{"formula": "F-43m InP with [Sn_In] = 1.2×10²¹ cm⁻³ (6.25% of In sites)", "case": "periodic array of neutral dopants, at the undoped r2SCAN+rVV10 lattice, no spin-orbit coupling", "xc": "HSE06 on r2SCAN geometries", "remark": "not checked against measurements", "magnetic moment per dopant [μB]": 0.51, "magnetic moment on Sn [μB]": 0.09, "magnetic moment on Sn's neighbors [μB]": 0.16}
{"formula": "gaseous InMe2Cl", "xc": "PBE0-D3(BJ)", "In-C distance (centre to ligand) [Å]": 2.135, "In-Cl distance (centre to ligand) [Å]": 2.374, "intrinsic atomic orbital charge on the central In [e]": 1.01, "Bader charge on the central In [e]": 1.32}
{"formula": "Rh", "sg": "Fm3̄m", "case": "substitutional Mg (Rh site) at the 1/2⟨110⟩ dislocation of 60° character, Burgers vector 1/2⟨110⟩, line along ⟨110⟩, glide plane (111), one defect per 8.0 Å of line", "xc": "r2SCAN on PBEsol geometries", "remark": "this method missed its lab check in other metals", "binding energy to the dislocation (positive if they attract) [eV]": 0.48}
{"formula": "P21/c ZrO₂ co-doped with 3.12% La and 3.12% Al on the cation sublattice, charge-compensated by vacancies on 1.56% of O sites", "case": "stress-free, one quasi-random Zr30LaAlO63 cell", "xc": "r2SCAN meta-GGA", "remark": "not checked against measurements", "mean optical permittivity": 4.79}
{"formula": "gas-phase reaction Al(iPr-amd)(CH3)2 → Al(CH3)3 + CH3CH(CH3)NCNCH(CH3)CH3", "case": "iPr-amd: N,N'-diisopropylacetamidinate", "xc": "ωB97M(2)//PBE0-D3(BJ)", "remark": "not checked against measurements", "reaction enthalpy at 298 K [kJ/mol]": 268.8}
{"formula": "Sc₃MgRu₂", "sg": "P4/mmm", "case": "(001) top surface, current in that plane and perpendicular to [100], single crystal with fully diffuse surfaces", "xc": "r2SCAN + a Boltzmann size-effect model", "remark": "not checked against measurements; its bulk resistivity comes from a calculation that missed its lab check", "thin-film resistivity at 295 K (5 nm thick) [μΩ cm]": 17.5, "thin-film resistivity at 295 K (10 nm thick) [μΩ cm]": 15.4, "thin-film resistivity at 295 K (20 nm thick) [μΩ cm]": 14.0}
{"formula": "V_N near the interface of SiO₂ and Si₃N₄, with SiO₂ on top", "case": "1.8 Å into the amorphous Si3N4 from interface 1, at a site bonded to 3 Si", "xc": "HSE06 hybrid DFT", "remark": "one site in one model; a metastable level; the defect moves or rebonds away from this site; this method missed its lab check", "transition level above valence band of amorphous Si3N4 (+1/0) [eV]": 2.47, "transition level below conduction band of amorphous Si3N4 (+1/0) [eV]": 1.98, "transition level above valence band of amorphous SiO2 (+1/0) [eV]": 4.88, "transition level below conduction band of amorphous SiO2 (+1/0) [eV]": 2.59, "transition level above valence band of amorphous Si3N4 (0/-1) [eV]": 2.34, "transition level below conduction band of amorphous Si3N4 (0/-1) [eV]": 2.10}
{"formula": "zinc-blende GaAs", "case": "interstitial aluminum", "xc": "r2SCAN with HSE06 band edges", "remark": "a charge may not be stable; a lower state may be missing; the guest may have taken a host atom's site; spin-orbit coupling matters here, and is left out; an unsure finite-size correction", "transition level above valence band (+3/+1) [eV]": 0.12, "transition level below conduction band (+3/+1) [eV]": 1.24}
{"formula": "post-reaction complex of the ligand exchange ReF₆ + Al(CH₃)₃ → Re(CH₃)F₅ + Al(CH₃)₂F in the gas phase", "case": "doublet", "xc": "PW6B95-D3(BJ)//ωB97X-D3(BJ)", "remark": "not checked against measurements; strong spin-orbit coupling is left out", "enthalpy at 298 K relative to the separated reactants [kJ/mol]": -210.9}
{"formula": "a-SiO₂ in the dried state (surface concentration of free OH: 1.4/nm²) with Si sites that are strained and exposed", "case": "reaction HfCp(NMe2)3 → Hf(C5H5)(NMe2)2* + NMe2* (opening one of the surface's Si-O bonds; HfCp(NMe2)3 = (cyclopentadienyl)tris(dimethylamido)hafnium), 1.45 nm² cell", "xc": "optB88-vdW//r2SCAN+rVV10", "remark": "r2SCAN+rVV10 missed its lab check on barriers; a lower path may exist; an unconfirmed saddle; one patch of a glass that a learned potential made; the adsorbed molecule has a nearly broken bond; the slab has a lower form", "activation barrier (from the adsorbed state) [eV]": 1.21}
{"formula": "gas-phase reaction AlH(CH3)Cl → Al(CH2)Cl + H2", "xc": "transition-state theory on ωB97M(2)//PBE0-D3(BJ) with Lindemann falloff", "remark": "the same calculation in ωB97M-V missed its lab check on main-group rates", "log10 of the rate constant in s⁻¹ (300 °C, in 100 Pa of N2)": -16.3}
{"formula": "amorphous mixed oxide of indium, gallium and zinc in the atomic proportions 5:1:6", "case": "O atom (bonded to 2 In and 2 Zn at 1.93 to 2.25 Å), defect-free, quenched sample 1", "xc": "LAK on r2SCAN geometries", "remark": "such values missed their lab check; a learned potential made the glass", "quadrupole coupling C_Q of ¹⁷O [MHz]": 1.99}
{"formula": "reaction Ni(iPr-amd)* + H* → Ni* + HiPr-amd* on Al/Ni-terminated NiAl(110)", "case": "HiPr-amd: N,N'-diisopropylacetamidine, iPr-amd: N,N'-diisopropylacetamidinate", "xc": "harmonic transition-state theory on RPBE//rev-vdW-DF2", "remark": "the saddle is only one stage's, and another may be higher; a much lower path may exist; DFT didn't follow the whole path", "log10 of the forward rate constant in s⁻¹ (200 °C, per site at unit coverages)": -2.5, "log10 of the forward rate constant in s⁻¹ (300 °C, per site at unit coverages)": 0.2, "log10 of the forward rate constant in s⁻¹ (400 °C, per site at unit coverages)": 2.2, "log10 of the backward rate constant in s⁻¹ (300 °C, per site at unit coverages)": 3.1}
{"formula": "amorphous mixed oxide of indium, gallium and zinc in the atomic proportions 2:2:1", "case": "O atom (bonded to 2 In and 1 Ga; 3.59 Å from the defect) at interstitial H (charge +1; as a hydroxyl; nearest metals Ga at 2.3 Å, Ga at 2.3 Å, Zn at 2.4 Å, Zn at 2.5 Å and In at 2.6 Å)", "xc": "r2SCAN meta-GGA", "remark": "not checked against measurements; a learned potential made the glass; includes a lasting rearrangement of the glass; without the cell's charged background, about 0.2 eV higher per unit of positive charge; with the core hole its sign may differ", "initial-state O 1s binding-energy shift (relative to its element's mean in the defect-free film) [eV]": -0.25, "initial-state O 1s binding-energy shift (relative to the same atom without the defect) [eV]": -0.09}
{"formula": "gas-phase dissociation Ir(Me-amd)(C2H4)2 → Ir(C2H4)2 + Me-amd", "case": "Me-amd: N,N'-dimethylacetamidinato", "xc": "r2SCAN-D4//ωB97X-D3(BJ)", "remark": "not checked against measurements", "bond dissociation energy at 0 K [eV]": 3.38}
{"formula": "amorphous mixed oxide of indium, gallium and zinc in the atomic proportions 5:1:3", "case": "Zn atom (bonded to 4 O; 3.91 Å from the defect) at interstitial H (charge -1; as H on metal; nearest metals In at 1.8 Å, In at 2.3 Å, In at 2.4 Å, Zn at 2.7 Å and In at 3.4 Å)", "xc": "HSE06 on r2SCAN geometries", "remark": "such values missed their lab check; a learned potential made the glass; usually not the lowest form at this charge; includes a lasting rearrangement of the glass", "quadrupole coupling C_Q of ⁶⁷Zn [MHz]": 24.0}